1. monoclinic Ga2O3, lithium-titanium pair (Li_Ga–Ti_Ga), charge 0, spin 1/2, on the Ga site with 4 O at a mean 1.84 Å and the Ga site with 6 O at a mean 2.00 Å, about C1 symmetry, nucleus: Li with 4 O at 1.84 to 1.95 Å, part of the defect, 1.95 Å from the atom with the most spin: DD-PBE0 on HSE06 geometries a_iso(⁷Li) -2.87 MHz, dipolar HFCC A_dip of ⁷Li (A∥ = A_iso + 2A_dip) 2.87 MHz, e²qQ/h for ⁷Li -0.16 MHz, spin-up minus spin-down electron count in the atom's Voronoi cell -0.003 electrons